Simulation summary

compound, system, functional, remark, Q_Bader of Hf (ground state) [e], Bader charge of Hf with the core hole (hole charge included) [e]
F/a-HfO₂ at 6.7 F atoms nm⁻², "surface Hf atom (bonded to 6 O, and to F of the adsorbate; 3.7 Å below the adsorbate-free surface's top heavy atom) beside intact adsorbed SiF4, 0.84 nm⁻² coverage", r2SCAN on r2SCAN+rVV10 geometries, "one small patch, and a learned potential made the glass; the surface is metastable, as it has a lower form; a bond of the surface opens", 2.64, 2.79